Simulation summary

Task: estimate the GGA-PBEsol result for Ni6SiGe [P4/mmm] (-2% uniaxial strain along [100]).
Answer: strain energy E_s 3.107 meV atom⁻¹ and uniaxial normal stress (compression negative) -4.127 GPa

Task: estimate the rigid-ion Morse (force field) result for GeO4Si [Fdd2] (+1.5% axial strain in the [001] direction).
Answer: strain energy E_s 0.809 meV atom⁻¹ and uniaxial normal stress (compression negative) 1.143 GPa

Q: What does PBEsol+D3 give for Al2NP [R3m] (+1.6% biaxial strain in the (10-10) plane)?
A: The strain energy E_s is 5.623 meV atom⁻¹ and the mean in-plane stress σ_∥ (positive = tensile) is 3.764 GPa.

Task: estimate the GGA-PBEsol result for Al2As2In3Sb3 [R3m] (biaxially strained by -1% in the (0001) plane).
Answer: strain energy E_s 1.922 meV atom⁻¹ and mean in-plane stress σ_∥ (positive = tensile) -1.040 GPa

Task: estimate the PET-OMat-S (machine-learned potential) result for Li2RbSeTeTl [Pm] (under biaxial strain of +3% in the (001) plane, other dimensions fixed).
Answer: strain energy E_s 5.857 meV atom⁻¹ and mean in-plane stress σ_∥ (positive = tensile) 0.978 GPa

Q: What does r²SCAN+D3(BJ) give for SnPtO4 [Cmmm] (+0.75% biaxial strain in the (100) plane)?
A: The strain energy E_s is 2.392 meV atom⁻¹ and the mean in-plane stress σ_∥ (positive = tensile) is 4.399 GPa.

Task: estimate the SevenNet-l3i5 (machine-learned potential) result for Ga2MgN4Sn [Pmm2] (ε = -3.6% along [010], all other strain components zero).
Answer: strain energy E_s 14.36 meV atom⁻¹ and uniaxial normal stress (compression negative) -10.10 GPa

Q: What does GGA-PBEsol give for BaCF [C2/m] (+1.5% shear, axes [100] and [010])?
A: The strain energy E_s is 0.372 meV atom⁻¹ and the τ is 0.331 GPa.

Task: estimate the PET-OMAD-S (machine-learned potential) result for NiPt3Si8 [Pm-3m] (biaxially strained by -1.2% in the (110) plane).
Answer: strain energy E_s 1.989 meV atom⁻¹ and mean in-plane stress σ_∥ (positive = tensile) -1.762 GPa

Q: What does PBEsol+D3(BJ) give for L12 Pt3Ti [Pm-3m] (ε = -3% along [110], all other strain components zero)?
A: The strain energy E_s is 22.70 meV atom⁻¹ and the uniaxial normal stress (compression negative) is -17.86 GPa.

Q: What does GAM give for Cd4Hg2SSeTe4 [C222] (biaxially strained by +0.5% in the (001) plane)?
A: The strain energy E_s is 0.056 meV atom⁻¹ and the mean in-plane stress σ_∥ (positive = tensile) is 0.168 GPa.

Task: estimate the GGA-PBEsol result for HgIn2Pt3 [P4/mmm] (biaxially strained by +1.5% in the (001) plane) (remark: doubtful).
Answer: strain energy E_s 1.759 meV atom⁻¹